tetragonal ReOCl₄ (space group I4), P at the O position (PO), 1 in 5
functional: HISS
theoretical largest energy gap near the Fermi level: 2.327 eV
theoretical HOMO-LUMO energy gap ΔEHL: 2.327 eV
net spin magnetization integrated over the cell: 4 μ_B
highest spin moment of any atom: 0.432 μ_B

tetragonal intermetallic Sc₃AgIn₂ (space group P4/mmm), (110) slab, 4.7 Å film
functional: PBEsol
work function φ: 3.66 eV